crystal	space group	system	method	result
rhombohedral Mg₃In₂Se₆	#166	temperature: 300	r²SCAN+rVV10	mean lattice thermal conductivity with one isotope of each element at 300 K by the Boltzmann equation in r2SCAN 3.27 W/(m K); share of the heat-carrying phonons' scattering that is by four-phonon collisions at 300 K by the Boltzmann equation in r2SCAN 14.5 %; free path beyond which half of the heat is carried at 300 K by the Boltzmann equation in r2SCAN 27.3 nm
orthorhombic Sr₃Zn₄	#71	-	r²SCAN	shear modulus 10 GPa; Young's modulus 27 GPa
Hf2Ni3As3	Pnma	(001) surface, no spin	r²SCAN	work function 4.42 eV
Fe3Co7	C2/m	(010) surface	r²SCAN	surface energy 2.53 J/m2
monoclinic Ba₂Cr₂Ti₄O₁₃	#12	-	Meep, on r²SCAN with the gap of HSE06	wire-grid extinction ratio at 365 nm 0.1 dB; wire-grid transmittance at 365 nm 96 %
CaAgSi2	Cmcm	-	phonons alone in r²SCAN, at 300 K	mean free path of electrons at 300 K in r2SCAN, with any correction for spin-orbit coupling 14.4 nm; phonon-limited resistivity at 300 K in r2SCAN, with any correction for spin-orbit coupling 16.31 μΩ cm
hexagonal Ni₆Si₂B	#189	-	r²SCAN	bulk modulus 235 GPa
tetragonal CuHg₂AlS₄	#121	wavelength: 940, thickness: 600, diameter: 5, bias: 1.2, gap: HSE06, bands: hse06	HSE06, with r²SCAN's spin-orbit correction	calculated band gap in the photodiode 1.45 eV